{"formula": "4H-silicon carbide", "case": "Mn on the C site, 4H, C k site, charge state +2, 3 unpaired electrons, off-site Mn (interstitial–vacancy-like), free-carrier scattering neglected, directionally averaged", "xc": "r2SCAN + T-matrix and Boltzmann transport", "remark": "this method missed its lab check on dopants that give free carriers; the defect's scattering is probably a little low; leaves out scattering by the defect's spin or reorientation", "concentration of defects at which the phonon thermal conductivity at 300 K falls by 10% [cm⁻³]": 1.8e+18, "concentration of defects at which the phonon thermal conductivity at 300 K falls by 50% [cm⁻³]": 3.2e+19}
{"formula": "wurtzite gallium nitride", "case": "In on the Ga site, neutral charge state, isotropic average", "xc": "PBEsol (partly with r2SCAN force constants) + T-matrix and Boltzmann transport", "remark": "the same calculation in r2SCAN missed its lab check", "concentration of defects at which the phonon thermal conductivity at 300 K falls by 10% [cm⁻³]": 1.3e+19, "concentration of defects at which the phonon thermal conductivity at 300 K falls by 50% [cm⁻³]": 2.1e+20}